DFT results

## free-standing rs-GaN(110) (bulk space group Fm-3m, thickness of 12 cation layers), uncovered surfaces
one-shot HSE06 on r2SCAN+rVV10 orbitals and geometries results
remark: this method missed its lab check; it may have no barrier to the lower form; only metastable; the k-mesh can miss a band edge
ionisation energy (from the bulk band edge, mean of both faces): 6.15 eV

## zinc-blende InAs [F-43m], Li on In's site, charge -2, no free-carrier scattering, 1e20 defects/cm³
PBEsol (partly with r2SCAN force constants) + T-matrix and Boltzmann transport results
remark: the same calculation in r2SCAN missed its lab check on dopants that give free carriers; the defect's scattering is probably a little low; the change in the bonds probably reaches beyond the atoms calculated; the host's gap nearly or wholly closes in this functional
lattice thermal conductivity at 200 K: 14.1 W/(m K)
lattice thermal conductivity at 400 K: 8.09 W/(m K)
lattice thermal conductivity at 600 K: 5.61 W/(m K)

## bare, unpassivated (100) TiN, Ru atom (in C8H10O2Ru; bonded to 6 C, and to Ti of the surface) of the adsorbed product of the step Ru(dmbd)(CO)3 → Ru(dmbd)(CO)2* + CO* (dmbd = 2,3-dimethylbutadiene), areal coverage of 0.86 per square nanometer
r2SCAN ΔSCF on r2SCAN+rVV10 geometries results
remark: not checked against measurements; the product may have lower forms; less sure for a transition metal in a compound
core-level Ru 3d5/2 binding-energy shift (relative to Ru bonded to 7 C in gaseous Ru(dmbd)(CO)3, after adding the adsorbate-free surface's work function): -4.11 eV
initial-state part of the Ru 3d5/2 shift (relative to Ru bonded to 7 C in gaseous Ru(dmbd)(CO)3, after adding the adsorbate-free surface's work function): -2.01 eV
final-state (screening) part of the Ru 3d5/2 shift (relative to Ru bonded to 7 C in gaseous Ru(dmbd)(CO)3, after adding the adsorbate-free surface's work function): -2.10 eV

## low-density amorphous InGaZnO4 (5.53 g/cm³), O atom (bonded to 1 In, 1 Ga and 1 Zn; 3.86 Å from the defect) at interstitial H (charge -1; as a hydroxyl; nearest metals Zn at 2.3 Å, Zn at 2.4 Å, Ga at 3.0 Å, In at 3.0 Å and Zn at 3.0 Å)
LAK on r2SCAN geometries results
remark: such values missed their lab check; a learned potential made the glass; metals trap two of the electrons, and in HSE06 such forms are almost never as stable as charge +1; includes a lasting rearrangement of the glass
quadrupole coupling C_Q of ¹⁷O: 5.31 MHz

## Sb at an Ti site in a-Ti42C17N41, averaged over the different sites
r²SCAN results
remark: not checked against measurements; a learned potential made the glass; other atoms move most in some hops; sites were chosen for an easy hop of the host's atom
barrier to hop into a neighbouring Ti vacancy: 0.96 eV

## CH3C* on Co/Si-terminated CoSi2(110)
optB88-vdW//rev-vdW-DF2 results
remark: the same calculation in rev-vdW-DF2 missed its lab check
formation energy (against CH4(g) and H2(g)): 1.63 eV

## SiH2_ad → SiH_ad + H_ad on RhSi(011) (MnP-type, Si-terminated, axes b < a < c)
harmonic transition-state theory on optB88-vdW//rev-vdW-DF2 results
remark: the same calculation in rev-vdW-DF2 missed its lab check on barriers; the saddle has no imaginary mode on a rigid slab
log10 of the forward rate constant in s⁻¹ (200 °C): 7.4
log10 of the forward rate constant in s⁻¹ (300 °C): 8.3
log10 of the forward rate constant in s⁻¹ (400 °C): 9.0
log10 of the backward rate constant in s⁻¹ (300 °C, per site at unit coverages): 8.7

## rutile SnO2, N dopant on an O site, charge +1, spin 1, about Cs symmetry, nucleus: Sn with 6 O at 2.05 to 2.11 Å, 4.96 Å from the atom with the most spin, mean of 2 alike
PBEsol on HSE06 geometries results
remark: this charge is never the stable one
net spin on the atom (in its Voronoi cell): 0.000 electrons

## SiH3I adspecies on the Si termination of NiSi2(111)
optB88-vdW//rev-vdW-DF2 results
remark: the same calculation in rev-vdW-DF2 missed its lab check on binding energies
harmonic free energy of adsorption at 10 Pa (200 °C): 0.69 eV
harmonic free energy of adsorption at 10 Pa (300 °C): 0.92 eV
harmonic free energy of adsorption at 10 Pa (400 °C): 1.14 eV

## RuCp2 adsorbed on hydroxylated wurtzite ZnO(0001), with 5.6 bridging OH per nm², coverage 0.92 per nm², intact
r2SCAN+rVV10 results
remark: the slab has an unscreened polarization field
shortest nonbonded distance from adsorbate H to surface Zn: 2.71 Å

## gas-phase reaction SiMe3(NEtMe) → SiMe2(NEtMe) + Me
CCSD(T)//PBE0-D3(BJ) results
bond dissociation enthalpy at 298 K: 375.8 kJ/mol

## Hf0.5Zr0.5O2 in the tetragonal P42/nmc structure with Y replacing 6.25% of the cations, charge-balanced by vacancies on 1.56% of the O sites, coherent with the (111) plane of the polar phase at +1% biaxial strain, in its own most stable orientation, one SQS supercell (Hf15Zr15Y2O63)
r²SCAN results
remark: not checked against measurements; the tetragonal cell is distorted, and is tetragonal only on average
mean optical permittivity: 4.80